DFT results

With DFT (r2SCAN), we obtain for the (110) surface of La₁₆YIr₁₅O₄₈ (P1̄) (remark: may be polar) a surface energy of 1.49 J/m².
With r2SCAN+rVV10, we obtain for the (0001) surface of InSnNb2S4 (P-3m1) a surface energy of 0.23 J/m².